{"compound": "monolayer WS2 with an adsorbed Ni_6 cluster", "system": "best structure from the search, no reaction with the substrate", "method": "rev-vdW-DF2", "remark": "the same calculation in r2SCAN+rVV10 missed its lab check", "binding energy per atom against isolated adatoms (positive if bound) [eV]": 0.15, "energy to detach one atom as an isolated adatom [eV]": 0.16, "energy per atom relative to the bulk metal [eV]": 1.56, "energy to split into adsorbed clusters of 4 and 2 atoms [eV]": 0.32, "energy to split into adsorbed clusters of 3 and 3 atoms [eV]": 0.26}
{"compound": "W4 cluster on Mo(110)", "system": "best structure from the search, no reaction with the substrate", "method": "RPBE", "remark": "the same calculation in r2SCAN+rVV10 missed its lab check", "binding energy per atom against isolated adatoms (positive if bound) [eV]": 0.50, "energy to detach one atom as an isolated adatom [eV]": 1.00, "energy per atom relative to the bulk metal [eV]": 1.07, "binding energy per atom against free atoms (positive if bound) [eV]": 6.59, "energy to split into adsorbed clusters of 2 and 2 atoms [eV]": 1.09}
{"compound": "a 5-atom In cluster on monolayer MoS2", "system": "lowest form found, unreacted with the surface", "method": "PBEsol", "remark": "the same calculation in r2SCAN+rVV10 missed its lab check; a larger cell may hold a lower, longer shape", "binding energy per atom against isolated adatoms (positive if bound) [eV]": 0.56, "energy to detach one atom as an isolated adatom [eV]": 0.62, "binding energy per atom against free atoms (positive if bound) [eV]": 1.85, "energy to split into adsorbed clusters of 3 and 2 atoms [eV]": 1.48}
{"compound": "Ti3 cluster on Co(0001)", "system": "best structure from the search, no reaction with the substrate", "method": "r2SCAN+rVV10", "remark": "this method missed its lab check", "binding energy per atom against isolated adatoms (positive if bound) [eV]": -0.13, "energy to detach one atom as an isolated adatom [eV]": -0.08, "energy per atom relative to the bulk metal [eV]": 0.02, "binding energy per atom against free atoms (positive if bound) [eV]": 4.86}
{"compound": "Ir_2 cluster on α-cristobalite SiO2(101) (4.9 Si-H/nm²)", "system": "putative ground state, reactive adsorption included", "method": "HSE06+D3(BJ)//r2SCAN+rVV10", "remark": "the same calculation in r2SCAN+rVV10 missed its lab check; may include a change of the surface itself; it reacts with the surface, and a lower structure may well be missing", "binding energy per atom against isolated adatoms (positive if bound) [eV]": 1.05}
{"compound": "a 5-atom Ru cluster on Ir(111)", "system": "lowest form found, unreacted with the surface", "method": "r2SCAN+rVV10", "remark": "this method missed its lab check", "binding energy per atom against isolated adatoms (positive if bound) [eV]": 0.59, "energy to detach one atom as an isolated adatom [eV]": 0.92, "energy per atom relative to the bulk metal [eV]": 1.13, "binding energy per atom against free atoms (positive if bound) [eV]": 5.54, "energy to split into adsorbed clusters of 3 and 2 atoms [eV]": 1.34}
{"compound": "Pt2 cluster on Cu(100)", "system": "best structure from the search, no reaction with the substrate", "method": "r2SCAN+rVV10", "remark": "this method missed its lab check", "binding energy per atom against isolated adatoms (positive if bound) [eV]": 0.11, "energy to detach one atom as an isolated adatom [eV]": 0.23, "energy per atom relative to the bulk metal [eV]": 0.59, "binding energy per atom against free atoms (positive if bound) [eV]": 5.52}
{"compound": "3-atom copper nucleus on the clean monoclinic ZrO2(-111) surface", "system": "best structure from the search, no reaction with the substrate", "method": "r2SCAN+rVV10", "remark": "this method missed its lab check", "binding energy per atom against isolated adatoms (positive if bound) [eV]": 0.86, "energy to detach one atom as an isolated adatom [eV]": 0.89, "energy per atom relative to the bulk metal [eV]": 1.65, "binding energy per atom against free atoms (positive if bound) [eV]": 2.49}
{"compound": "a 5-atom Co cluster on TiN(111), with a full layer of O in the places of the next N", "system": "lowest form found, unreacted with the surface", "method": "RPBE", "remark": "the same calculation in r2SCAN+rVV10 missed its lab check; an idealized termination", "binding energy per atom against isolated adatoms (positive if bound) [eV]": 0.43, "energy to detach one atom as an isolated adatom [eV]": 0.81, "energy per atom relative to the bulk metal [eV]": 1.85, "binding energy per atom against free atoms (positive if bound) [eV]": 2.50}
{"compound": "2-atom Bi cluster on H-passivated Si(111) with one H per surface Si atom", "system": "best structure from the search, no reaction with the substrate", "method": "PBEsol", "remark": "the same calculation in r2SCAN+rVV10 missed its lab check; rests on an intact structure that is metastable against reacting with the surface", "binding energy per atom against isolated adatoms (positive if bound) [eV]": 1.45, "energy to detach one atom as an isolated adatom [eV]": 2.91}
{"compound": "a 4-atom Rh cluster on bare monoclinic HfO2(-111)", "system": "lowest form found, unreacted with the surface", "method": "HSE06+D3(BJ)//r2SCAN+rVV10", "remark": "the same calculation in r2SCAN+rVV10 missed its lab check; rests on an intact structure that is metastable against reacting with the surface", "binding energy per atom against isolated adatoms (positive if bound) [eV]": 0.83}
{"compound": "Ir_6 on clean α-Al2O3(0001)", "system": "best structure from the search, no reaction with the substrate", "method": "rev-vdW-DF2", "remark": "the same calculation in r2SCAN+rVV10 missed its lab check", "binding energy per atom against isolated adatoms (positive if bound) [eV]": 2.86, "energy to detach one atom as an isolated adatom [eV]": 3.93, "energy per atom relative to the bulk metal [eV]": 2.50, "binding energy per atom against free atoms (positive if bound) [eV]": 5.21, "energy to split into adsorbed clusters of 4 and 2 atoms [eV]": 3.91, "energy to split into adsorbed clusters of 3 and 3 atoms [eV]": 4.44}
{"compound": "6-atom Ru cluster on clean beta-phase Si3N4(0001)", "system": "best structure from the search, no reaction with the substrate", "method": "PBEsol", "remark": "the same calculation in r2SCAN+rVV10 missed its lab check; the surface is metastable, as it has a lower form", "binding energy per atom against isolated adatoms (positive if bound) [eV]": 0.23, "energy to detach one atom as an isolated adatom [eV]": 0.28, "energy per atom relative to the bulk metal [eV]": 1.41, "binding energy per atom against free atoms (positive if bound) [eV]": 6.36, "energy to split into adsorbed clusters of 4 and 2 atoms [eV]": -0.29, "energy to split into adsorbed clusters of 3 and 3 atoms [eV]": -1.21}
{"compound": "a 5-atom Pd cluster on Ta(110)", "system": "lowest form found, unreacted with the surface", "method": "r2SCAN+rVV10", "remark": "this method missed its lab check", "binding energy per atom against isolated adatoms (positive if bound) [eV]": 0.05, "energy to detach one atom as an isolated adatom [eV]": 0.08, "binding energy per atom against free atoms (positive if bound) [eV]": 5.52, "energy to split into adsorbed clusters of 3 and 2 atoms [eV]": 0.17}
{"compound": "Bi5 cluster on Ti(0001)", "system": "best structure from the search, no reaction with the substrate", "method": "PBEsol", "remark": "the same calculation in r2SCAN+rVV10 missed its lab check; the program warned about an electronic state; the slab's magnetism may be an artefact", "binding energy per atom against isolated adatoms (positive if bound) [eV]": 0.04, "energy to detach one atom as an isolated adatom [eV]": 0.01, "binding energy per atom against free atoms (positive if bound) [eV]": 4.52, "energy to split into adsorbed clusters of 3 and 2 atoms [eV]": -0.13}
{"compound": "4-atom Bi cluster on bare distorted cubic TaN(100)", "system": "best structure from the search, no reaction with the substrate", "method": "PBEsol", "remark": "the same calculation in r2SCAN+rVV10 missed its lab check; a soft, vacancy-free slab, unlike the real crystal", "binding energy per atom against isolated adatoms (positive if bound) [eV]": 0.37, "energy to detach one atom as an isolated adatom [eV]": 0.46, "binding energy per atom against free atoms (positive if bound) [eV]": 3.33, "energy to split into adsorbed clusters of 2 and 2 atoms [eV]": 0.63}
{"compound": "2-atom Mo cluster on Ru(0001), with a full layer of H in fcc hollows", "system": "putative ground state, reactive adsorption included", "method": "PBEsol", "remark": "the same calculation in r2SCAN+rVV10 missed its lab check; it reacts with the surface, and a lower structure may well be missing", "binding energy per atom against isolated adatoms (positive if bound) [eV]": 0.71, "energy per atom relative to the bulk metal [eV]": 1.86, "binding energy per atom against free atoms (positive if bound) [eV]": 5.25}
{"compound": "a 4-atom Mo cluster on bare RuO2(110)", "system": "lowest form found, unreacted with the surface", "method": "PBEsol", "remark": "the same calculation in r2SCAN+rVV10 missed its lab check; includes a change of the slab's own moment; rests on an intact structure that is metastable against reacting with the surface; the slab's magnetism may be an artefact; the flat form isn't level", "binding energy per atom against isolated adatoms (positive if bound) [eV]": 0.79, "energy to detach one atom as an isolated adatom [eV]": 0.39}
{"compound": "Ni_n cluster (n = 3) adsorbed on a 1T-phase HfS2 monolayer", "system": "best structure from the search, no reaction with the substrate", "method": "PBEsol", "remark": "the same calculation in r2SCAN+rVV10 missed its lab check; a cluster changed between flat and heaped in this method", "binding energy per atom against isolated adatoms (positive if bound) [eV]": -0.37, "energy to detach one atom as an isolated adatom [eV]": -0.18, "energy per atom relative to the bulk metal [eV]": 0.58, "binding energy per atom against free atoms (positive if bound) [eV]": 4.88}
{"compound": "monolayer WSe2 with an adsorbed Re_2 cluster", "system": "best structure from the search, no reaction with the substrate", "method": "rev-vdW-DF2", "remark": "the same calculation in r2SCAN+rVV10 missed its lab check; rests on an intact structure that is metastable against reacting with the surface", "binding energy per atom against isolated adatoms (positive if bound) [eV]": 2.05, "energy to detach one atom as an isolated adatom [eV]": 4.11, "energy per atom relative to the bulk metal [eV]": 5.09, "binding energy per atom against free atoms (positive if bound) [eV]": 2.99}
{"compound": "a 3-atom Cu cluster on bare hexagonal La2O3(0001)", "system": "lowest form found, unreacted with the surface", "method": "PBEsol", "remark": "the same calculation in r2SCAN+rVV10 missed its lab check", "binding energy per atom against isolated adatoms (positive if bound) [eV]": 1.11, "energy to detach one atom as an isolated adatom [eV]": 1.37, "energy per atom relative to the bulk metal [eV]": 1.72, "binding energy per atom against free atoms (positive if bound) [eV]": 2.36}
{"compound": "6-atom Au cluster on the bare TiC(100) surface", "system": "best structure from the search, no reaction with the substrate", "method": "PBEsol", "remark": "the same calculation in r2SCAN+rVV10 missed its lab check", "binding energy per atom against isolated adatoms (positive if bound) [eV]": 0.78, "energy to detach one atom as an isolated adatom [eV]": 1.03, "energy per atom relative to the bulk metal [eV]": 0.51, "binding energy per atom against free atoms (positive if bound) [eV]": 3.22, "energy to split into adsorbed clusters of 4 and 2 atoms [eV]": 1.33, "energy to split into adsorbed clusters of 3 and 3 atoms [eV]": 0.81}
{"compound": "2-atom Ag cluster on the bare GaN(10-10) surface", "system": "best structure from the search, no reaction with the substrate", "method": "PBEsol", "remark": "the same calculation in r2SCAN+rVV10 missed its lab check", "binding energy per atom against isolated adatoms (positive if bound) [eV]": 0.59, "energy to detach one atom as an isolated adatom [eV]": 1.18, "energy per atom relative to the bulk metal [eV]": 0.95, "binding energy per atom against free atoms (positive if bound) [eV]": 2.14}
{"compound": "Co_2 cluster on the bare WC(0001) surface with W as the outermost layer", "system": "best structure from the search, no reaction with the substrate", "method": "r2SCAN+rVV10", "remark": "this method missed its lab check", "binding energy per atom against isolated adatoms (positive if bound) [eV]": -0.07, "energy to detach one atom as an isolated adatom [eV]": -0.14, "binding energy per atom against free atoms (positive if bound) [eV]": 4.37}